PBE0 predicts that Al on Hf's site next to Lu on Hf's site in monoclinic HfO2 (P21/c) has a binding energy (isolated defects minus complex) for Al_Hf^{-1} + Lu_Hf^{-1} -> (Al_Hf-Lu_Hf)^{-2} of 0.01 eV.